formula, space group, theory, result
AlGaCdTe₄, Pc, r2SCAN meta-GGA, volume 33 Å³ per atom
CsKNaSb, P-6m2, DFT (PBE), energy of formation -0.3 eV per atom